At the r2SCAN+rVV10 with HSE06 band edges level, the orthorhombic GdAlO₃(001)/tetragonal SrO₂(001) heterojunction (remark: 4f levels left out) shows a VBO (GdAlO₃ relative to SrO₂) of -0.339 eV and a CBO (GdAlO₃ relative to SrO₂) of 1.79 eV.

At the r2SCAN+rVV10 with HSE06 band edges level, Pcca BiGaO3(100) on Pmc21 ScAlN2(010) [wurtzite (10-10)] shows a VBO (BiGaO₃ relative to ScAlN₂) of -0.423 eV and a CBO (BiGaO₃ relative to ScAlN₂) of -1.69 eV.

According to r2SCAN+rVV10 with HSE06 band edges, the scheelite-type SrZnF₄(001)/hexagonal ZnO(112̄0) heterojunction has a VBO (SrZnF₄ relative to ZnO) of -2.51 eV and a CBO (SrZnF₄ relative to ZnO) of 2.63 eV.

According to r2SCAN+rVV10 with HSE06 band edges, the tetragonal Ba₂PbO₄(001)/cubic BaZrO₃(100) heterojunction, coincidence cell 2 has a VBO (Ba₂PbO₄ relative to BaZrO₃) of -0.340 eV and a CBO (Ba₂PbO₄ relative to BaZrO₃) of -2.61 eV.